DFT results

cubic rhodium silicide RhSi [P213, cubic], native rhodium interstitial; RPBE + dilute-defect thermodynamics (remark: not checked against measurements); effective formation energy at low temperature (stoichiometric crystal): 3.93 eV
orthorhombic platinum silicide PtSi [Pnma, orthorhombic], silicon vacancy defect; RPBE + dilute-defect thermodynamics (remark: not checked against measurements; the crystal distorts easily, so it may depend on the cell); effective formation energy at low temperature (stoichiometric crystal): 0.29 eV
TiSi2 [Fddd], Ti on Si's site, with a the shortest axis and c the longest; RPBE + dilute-defect thermodynamics (remark: not checked against measurements); effective formation energy at low temperature (stoichiometric crystal): 2.26 eV
tetragonal Al-Hf compound Al3Hf [I4/mmm, tetragonal], hafnium vacancy defect, Strukturbericht D0_22; r2SCAN + dilute-defect thermodynamics (remark: not checked against measurements); effective formation energy at low temperature (stoichiometric crystal): 2.10 eV
orthorhombic Hf-Al compound HfAl [Cmcm, orthorhombic], native aluminum interstitial; PBEsol + dilute-defect thermodynamics (remark: not checked against measurements); effective formation energy at low temperature (stoichiometric crystal): 3.12 eV
tetragonal Al-Zr compound Al3Zr [I4/mmm, tetragonal], aluminum vacancy defect, 4e sublattice of Al, Strukturbericht D0_23; r2SCAN + dilute-defect thermodynamics (remark: not checked against measurements); effective formation energy at low temperature (stoichiometric crystal): 1.61 eV
orthorhombic titanium silicide TiSi [Pnma, orthorhombic], native titanium interstitial, one host Si atom pushed out of its lattice position; RPBE + dilute-defect thermodynamics (remark: not checked against measurements; it's magnetic in only some functionals); effective formation energy at low temperature (stoichiometric crystal): 5.54 eV
W5Si3 [I4/mcm], W on Si's site, the 8h Si site; r2SCAN + dilute-defect thermodynamics (remark: not checked against measurements); effective formation energy at low temperature (stoichiometric crystal): 0.51 eV